Simulation summary

Task: estimate the PBE result for ordered Sn0.25Ge0.125Si0.625 (space group Pm).
Answer: a 5.821 angstrom, lattice parameter b 4.090 angstrom, lattice constant c 8.178 angstrom, volumetric mass density 3.842 g/cm³, mean nearest-neighbour (NN) spacing 2.427 angstrom and angle between the a and c axes of the conventional cell 90.06 °